B2GP-PLYP-D3(BJ)//ωB97X-D3(BJ) predicts that ion-pair dissociation of gaseous IrS into Ir⁺ and S⁻ by electron impact (remark: not checked against measurements; includes a large, rough spin-orbit shift; a ground state's spin is unsure) has an E_th (thermochemical, 0 K) of 11.14 eV.
ωB97M-V//ωB97X-D3(BJ) gives the gas-phase dissociative ionization e⁻ + Cu(acac)(NH3) → Cu(acac)⁺ + NH3 + 2 e⁻ (acac: acetylacetonato) (remark: not checked against measurements; the double hybrid and the other functionals disagree) an E_th (thermochemical, 0 K) of 8.89 eV.
ωB97M-V//ωB97X-D3(BJ) gives the gas-phase dissociative ionization e⁻ + IrMe3 → IrMe2⁺ + CH3 + 2 e⁻ (remark: not checked against measurements; includes a large, rough spin-orbit shift) an E_th (thermochemical, 0 K) of 10.50 eV.
PBE0-D3(BJ)//ωB97X-D3(BJ) predicts that the gas-phase ion-pair formation e⁻ + (SiMe2OMe)2O → CH3OSi(CH3)2OSi(CH3)2OCH2⁺ (rearranged) + H⁻ + e⁻ (parent molecule: 1,3-dimethoxytetramethyldisiloxane) (remark: not checked against measurements) has an E_th (thermochemical, 0 K) of 9.05 eV.